DFT results

crystal  case  theory  remark  result
amorphous In-Zn mixed oxide with a molar In-to-Zn ratio of 5:1  O atom (neighbours Zn at 1.94 Å (which has 4 O), In at 2.10 Å (6 O), In at 2.29 Å (5 O), In at 2.34 Å (5 O)), defect-free melt-quenched model 7, after rearrangement to a lower-energy configuration, 1 eV broadening, energies calibrated against the measured peak of ZnO  r2SCAN with a full core hole  not checked against measurements; a learned potential made the glass  oxygen K-edge photoabsorption cross section at peak 1 of 3 0.95 Mb; σ_peak (O K-edge, 2nd of 3 peaks) 0.73 Mb; O K-edge XAS peak height (absolute cross section, 3rd of 3 peaks) 0.67 Mb
a-InGaZnO (In:Ga:Zn = 1:1:2)  O atom (neighbours Ga at 1.86 Å (which has 4 O), Zn at 1.97 Å (4 O), In at 2.15 Å (5 O), Zn at 2.31 Å (5 O)), pristine, quenched model 5, 1 eV broadening, energies calibrated against the measured ZnO peak  LAK with a full core hole on r2SCAN geometries  not checked against measurements; a learned potential made the glass  oxygen K-edge photoabsorption cross section at peak 1 of 2 1.04 Mb; σ_peak (O K-edge, 2nd of 2 peaks) 0.90 Mb
reduced-density amorphous InGaZnO4 (ρ = 5.24 g cm⁻³)  mean spectrum of 64 random O atoms, 1 eV-broadened spectrum of the pristine material, energy-calibrated to the exp. ZnO peak  r2SCAN with a full core hole  not checked against measurements; a learned potential made the glass  O K-edge peak absorption cross section (single peak) 0.95 Mb
amorphous In-Ga mixed oxide with a molar In-to-Ga ratio of 1:2  O atom (of a hydroxyl; neighbours Ga at 1.93 Å (which has 5 O), In at 2.41 Å (7 O); H at 0.971 Å; 0.97 Å from the defect) at interstitial H (charge +1; as a hydroxyl; nearest metals Ga at 2.3 Å, In at 2.7 Å, Ga at 3.1 Å, In at 3.3 Å and Ga at 3.3 Å), 1 eV smearing, energy calibration from the experimental ZnO peak position  r2SCAN with a full core hole  not checked against measurements; a learned potential made the glass  oxygen K-edge photoabsorption cross section at peak 1 of 3 1.69 Mb; σ_peak (O K-edge, 2nd of 3 peaks) 0.94 Mb; O K-edge XAS peak height (absolute cross section, 3rd of 3 peaks) 0.47 Mb